{"formula": "NH3-assisted hydrolysis of the Si–O bond in the SiO2 cluster model Si(OSiH3)3-OH in aqueous solution", "case": "3 further explicit waters, etchant at 1 mol/L, associative path", "xc": "LC-ωPBE-D3(BJ)/SMD//B3LYP-D4", "remark": "this method missed its lab check", "Gibbs energy of the product complex relative to the separated reactants (25 °C) [kJ/mol]": 12.0}